DFT results

When an O vacancy holding one H (charge 0; as H on metal; the missing O was bonded to 1 In and 2 Ga; nearest metals Ga at 1.7 Å, In at 2.3 Å, Ga at 2.5 Å, Ga at 3.5 Å and Zn at 3.6 Å) in a-InGaZnO4 (low density, 5.53 g/cc) is calculated with LAK on r2SCAN geometries (remark: not checked against measurements; a learned potential made the glass; it may ionize in a larger cell; this form is never the stable one in HSE06), the standard deviation of the whole ESR pattern from In, Ga and H hyperfine splittings is 345.2 mT, the standard deviation of the whole ESR pattern from In, Ga and H hyperfine splittings (without the nucleus that adds most) is 15.8 mT and the participation ratio of the spin (as a share of a cell of about 170 atoms) is 0.048.